Formula; Symmetry; Functional; Remark; Alloy formation enthalpy from the P-3m1 parent compounds Cs2PtC2 and K2PtC2 [meV/atom]
Cs3KPt2C4; P3m1; r²SCAN; doubtful: it includes the strain energy of another functional's geometry; 16.96
C2 Cs1 K1 Pt1; #156; r²SCAN; doubtful: it includes the strain energy of another functional's geometry; 25.50